{"formula": "Sr2AgAuO4", "sg": "C2/m", "xc": "r2SCAN+D4", "computed band gap Eg [eV]": 1.03}